{"compound": "β-trisilicon tetranitride", "space_group": "P63/m", "system": "B dopant on a Si site (B(Si)), μ_tot(q = 0) = 1 μB, μ_tot(q = -1) = 0 μB", "method": "DD-r²SCAN", "remark": "such values missed their lab check", "Eem for electron capture at q = 0 (vertical, if radiative) [eV]": 4.42, "vertical photoionization energy for electron emission from charge state -1 [eV]": 6.44, "Eem for hole capture at q = -1 (vertical, if radiative) [eV]": 0.51, "vertical absorption energy for exciting a valence band electron to the defect at charge 0 [eV]": 2.53}
{"compound": "monoclinic HfO2", "space_group": "P21/c", "system": "interstitial Ir, net spin 1 μB at charge +2 and 0 μB at charge +1", "method": "HISS", "remark": "such values missed their lab check", "Eem for electron capture at q = +2 (vertical, if radiative) [eV]": 2.52, "vertical photoionization energy for electron emission from charge state +1 [eV]": 4.53}
{"compound": "4H-SiC", "space_group": "P63mc", "system": "interstitial Fe, net spin 3 μB at charge +1 and 2 μB at charge 0, in a metastable form at charge +1", "method": "r²SCAN", "remark": "such energies were too low in their lab check", "Eem for electron capture at q = +1 (vertical, if radiative) [eV]": 1.22, "vertical photoionization energy for electron emission from charge state 0 [eV]": 1.89, "Eem for hole capture at q = 0 (vertical, if radiative) [eV]": 0.72, "vertical absorption energy for exciting a valence band electron to the defect at charge +1 [eV]": 1.39}
{"compound": "alpha-quartz silicon dioxide", "system": "complex of a Mg dopant on a Si site and the H interstitial (Mg(Si)–H(i)), net spin moment: 0 μB for charge +1, 1 μB for charge 0, metastable defect configuration for charge +1", "method": "HISS", "remark": "it has rearranged away from the named sites; a lower electronic state was found; such values missed their lab check", "Eem for electron capture at q = +1 (vertical, if radiative) [eV]": 1.28, "vertical absorption energy for exciting a valence band electron to the defect at charge +1 [eV]": 7.70}
{"compound": "elemental silicon", "system": "Tc interstitial (Tc(i)), μ_tot(q = +1) = 0 μB, μ_tot(q = 0) = 1 μB", "method": "HISS", "remark": "such values missed their lab check", "Eem for electron capture at q = +1 (vertical, if radiative) [eV]": 0.59, "vertical photoionization energy for electron emission from charge state 0 [eV]": 0.63, "Eem for hole capture at q = 0 (vertical, if radiative) [eV]": 0.79, "vertical absorption energy for exciting a valence band electron to the defect at charge +1 [eV]": 0.83}
{"compound": "gallium(III) nitride", "system": "Ir interstitial (Ir(i)), μ_tot(q = 0) = 1 μB, μ_tot(q = -1) = 0 μB", "method": "DD-r²SCAN", "remark": "such values missed their lab check", "Eem for electron capture at q = 0 (vertical, if radiative) [eV]": 0.21, "vertical photoionization energy for electron emission from charge state -1 [eV]": 1.47, "Eem for hole capture at q = -1 (vertical, if radiative) [eV]": 2.22, "vertical absorption energy for exciting a valence band electron to the defect at charge 0 [eV]": 3.48}